Simulation summary

crystal, symmetry, case, theory, calculated maximum bandgap in the neighbourhood of the Fermi energy [eV], calculated energy gap between occupied and unoccupied states [eV]
Al₂GaP₂Sb, No. 44, "Sn dopant on a Sb site, substitution level 1/5", DFT (LDA), 0.418, 0.000